When Tl<sub>2</sub>CS<sub>3</sub> (C2/c, No. 15) is calculated with r²SCAN+rVV10, the mean electron effective mass is 0.79 m_e.
We ran r²SCAN+rVV10 on InBiTe (Pnma, No. 62) and found that its mean electron effective mass is 0.28 m_e.